the aqueous cleavage of the Si-O bond of Si(OH)3-OSi(OH)F2 (a cluster model of SiO2) by water (helped by H3PO4), 3 further explicit waters, etchant at 1 mol/L, associative path / LC-ωPBE-D3(BJ)/SMD//B3LYP-D4 (remark: this method missed its lab check; the change with temperature is unreliable) / decadic logarithm of the Eyring–Polanyi rate per bond in s⁻¹ at 80 °C with etchant at 1 mol dm⁻³: 0.9 / decadic logarithm of the Eyring–Polanyi rate per bond in s⁻¹ at 160 °C with etchant at 1 mol dm⁻³: 0.7
the aqueous cleavage of the Zn-S bond of Zn(OH)(H2O)2-SH (a cluster model of ZnS) by water, 3 further explicit waters, in pure water, hydrolysis / r2SCAN-D4/SMD//B3LYP-D4 (remark: this method missed its lab check; the change with temperature is unreliable; the metal has fewer neighbors than in many solids, so may react far more easily than its film; the metal may hold too few waters; ωB97M-V's barriers on metals are below measured ones) / log10(k_Eyring/s⁻¹) per bond at 80 °C in pure water: 3.4 / log10(k_Eyring/s⁻¹) per bond at 160 °C in pure water: 4.4
aqueous-phase Ga–N bond scission by HF + H3O⁺ in the GaN model cluster GaCl2(H2O)-NHGa(OH)2(H2O), 3 further explicit waters, etchant at 1 mol/L, its parts already together, a path on which the metal first binds the new group / LC-ωPBE-D3(BJ)/SMD//B3LYP-D4 (remark: this method missed its lab check; the change with temperature is unreliable; the metal has fewer neighbors than in many solids, so may react far more easily than its film; the metal may hold too few waters; ωB97M-V's barriers on metals are below measured ones; forms with a further bridge, which can be much lower, were left out) / per-bond log10 TST rate (rate in s⁻¹) for 1 M preassociated etchant at T = 80 °C: 2.4
NH4⁺-assisted Ge–Si cleavage by aqueous HF2⁻ in the Ge(SiH3)3-SiH3 model of SiGe, 3 further explicit waters, etchant at 1 mol/L, its parts already together, direct path with no adduct / ωB97M-V/C-PCM//B3LYP-D4 (remark: this method missed its lab check; the change with temperature is unreliable; ωB97M-V's barriers for Ge and SiGe are far above those from measured etch rates) / per-bond log10 TST rate (rate in s⁻¹) for 1 M preassociated etchant at T = 80 °C: -16.8
hydrolytic Si–O bond cleavage in the zirconium silicate cluster SiF3-OZr(OH)3 with aqueous H3O⁺ as the acid, 3 further explicit waters, etchant at 1 mol/L, associative path / LC-ωPBE-D3(BJ)/SMD//B3LYP-D4 (remark: this method missed its lab check; the change with temperature is unreliable; the metal has fewer neighbors than in many solids, so may react far more easily than its film; the metal may hold too few waters; forms with a further bridge, which can be much lower, were left out) / decadic logarithm of the Eyring–Polanyi rate per bond in s⁻¹ at 80 °C with etchant at 1 mol dm⁻³: 4.8 / decadic logarithm of the Eyring–Polanyi rate per bond in s⁻¹ at 160 °C with etchant at 1 mol dm⁻³: 5.8
HF-induced Si–C bond scission in Si(OH)3–CH3 (low-k OSG cluster model) in water, 2 further explicit waters, etchant at 1 mol/L, associative path / ωB97M-V/C-PCM//B3LYP-D4 (remark: this method missed its lab check; the change with temperature is unreliable) / decadic logarithm of the Eyring–Polanyi rate per bond in s⁻¹ at 80 °C with etchant at 1 mol dm⁻³: -14.2
aqueous cleavage of the Si-Si bond of SiF3-SiH2CH3 (a cluster model of carbon-doped silicon) by water, 3 further explicit waters, in pure water, associative path / LC-ωPBE-D3(BJ)/SMD//B3LYP-D4 (remark: this method missed its lab check; the change with temperature is unreliable; a lower path may exist) / log10(k_Eyring/s⁻¹) per bond at 80 °C in pure water: -8.1 / log10(k_Eyring/s⁻¹) per bond at 160 °C in pure water: -5.8
aqueous cleavage of the Si-O bond of Si(OH)3-OB(OH)3⁻ (a cluster model of borosilicate glass) by HF with H3PO4, 3 further explicit waters, etchant at 1 mol/L, its parts already together, associative path / PBE0-D3(BJ)/SMD//B3LYP-D4 (remark: this method missed its lab check; the change with temperature is unreliable) / per-bond log10 TST rate (rate in s⁻¹) for 1 M preassociated etchant at T = 80 °C: 3.5 / per-bond log10 TST rate (rate in s⁻¹) for 1 M preassociated etchant at T = 160 °C: 5.1